DFT results

Within GGA-PBE, Ti2CN in R-3m, #166 is found to have a density of states within about 0.2 eV of the Fermi level of 0.337 states/eV per atom and a mean Fermi velocity of 5.903 10⁵ m/s.